Simulation summary

WRe2S5Te in Cm
functional: DFT-LDA
near-Fermi-level density of states (DOS, window half-width ≈ 0.2 eV): 0.416 states/eV per atom

YAu in Cmcm
functional: HSE06 hybrid DFT
near-Fermi-level density of states (DOS, window half-width ≈ 0.2 eV): 0.650 states/eV per atom
Fermi-surface average of vF: 4.023 10⁵ m/s

Mg3ZnCd in Imm2, at 1 GPa
functional: DFT (PBEsol)
near-Fermi-level density of states (DOS, window half-width ≈ 0.2 eV): 0.302 states/eV per atom

dimanganese arsenide in P4/nmm
functional: r2SCAN meta-GGA
near-Fermi-level density of states (DOS, window half-width ≈ 0.2 eV): 0.524 states/eV per atom
spin polarisation in the vicinity of the Fermi level: -9.62 %
maximum local spin moment: 4.024 Bohr magnetons
experiment: ordered moment = 3.7 μB (Cu2Sb (C38) type, for Mn, 298 K, A site, neutron diffraction)